DFT results

Calculations on Ba6As4BiSb (P31m) with WC (remark: doubtful: it includes the strain energy of another functional's geometry) yield a ΔEf of -1.02 eV/atom.
Calculations on Sc4MoAl3 (I4/mmm, No. 139) with DFT (PBEsol) yield a B0 of 93 GPa.
With SevenNet-l3i5 (machine-learned potential), we obtain for Fe2GeO5 (Cmcm, No. 63) an isotropic shear modulus μ (Hill approximation) of 65.82 GPa, a polycrystalline Young's modulus (Hill) of 173.6 GPa, a ν (Hill average) of 0.319, a polycrystalline longitudinal sound velocity of 7.207 km/s, a polycrystalline shear wave velocity of 3.718 km/s and an elastic Debye temperature θD of 548.7 K.
With AM05, we obtain for neutral interstitial antimony in GaAl3Sb4 (Amm2, No. 38) (32-atom cell, from the pure elements) (remark: doubtful: it includes the strain energy of another functional's geometry) an energy of formation of 2.64 eV.
With r2SCAN meta-GGA, we obtain for NiPdIr4Si4 (C2/m, No. 12) a polycrystalline shear wave velocity of 2.025 km/s and an elastic Debye temperature θD of 283.7 K.
With BEEF-vdW, we obtain for a neutral vacancy on the lithium sublattice in LiPd2 (Fd-3m, No. 227) (24-atom cell) a N(E) within ~0.4 eV of EF of 0.587 states/eV per atom.
With DFT-LDA, we obtain for cadmium substituting for gallium (next to 1 In, 1 S and 2 Se) in a sheet of In3GaSe3S (1 in 4) an electron affinity χ of 5.63 eV.
Calculations on zinc substituting for germanium in Hg2CuTi-type Mn2CoGe (1 in 8) with PET-OMat-S (machine-learned potential) yield a ΔE_sub of 0.80 eV.
Calculations on a Ti3VCN3(11-20) slab (R3m, No. 160) (4.4 Å film) with DFT (PBEsol) yield a surface energy of 3.20 J/m2.
With HSE06 hybrid DFT, we obtain for a CsTl2NbTe4(001) slab (I-42m, No. 121) (13.5 Å film) an average nearest-neighbor distance ⟨dNN⟩ of 2.957 Å, a film thickness t from the outermost nuclear positions of 12.07 Å and a smallest interatomic separation of 2.596 Å.
Calculations on a MgAuZn2(100) slab (I4/mmm, No. 139) (10.1 Å film) with DFT (PBEsol) yield a surface energy of 1.14 J/m2.
Calculations on Hf2Si2TeS (P4mm, No. 99) with PET-OMat-S (machine-learned potential) yield a ΔH_mix relative to HfSiS (P4/nmm) and HfSiTe (P4/nmm) of 37.20 meV atom⁻¹.